Computed values

- anatase (TiO2), Mn-on-Ti substitution, charge -1, spin 2, about D2d symmetry, nucleus: Ti with 6 O at 1.92 to 2.02 Å, 3.02 Å from the atom with the most spin, mean of 4 alike: HSE06 (remark: hardly checked against measurements for such a metal) principal value of A(⁴⁷Ti) with the smallest magnitude -0.48 MHz, ⁴⁷Ti hyperfine matrix eigenvalue with the second-largest absolute value -0.58 MHz, principal titanium-47 hyperfine parameter of greatest magnitude -1.13 MHz, core correction A1c to the isotropic ⁴⁷Ti HFCC 0.13 MHz
- 4H-SiC (space group P63mc), Be on Si's site next to Ti on Si's site, 4H polytype, charge 0, spin 1, on the hexagonal site of Si and the quasi-cubic site of Si, about Cs symmetry, nucleus: Ti with 4 C at 1.99 to 2.06 Å, part of the defect, 4.33 Å from the atom with the most spin: HSE06 (remark: transition-metal guests' couplings missed their lab check; much of the isotropic part may be the PAW potential's error; the orbital term is left out, and may be large) principal value of A(⁴⁷Ti) with the smallest magnitude -1.21 MHz, ⁴⁷Ti hyperfine matrix eigenvalue with the second-largest absolute value -2.10 MHz, principal titanium-47 hyperfine parameter of greatest magnitude -7.51 MHz, core correction A1c to the isotropic ⁴⁷Ti HFCC 2.55 MHz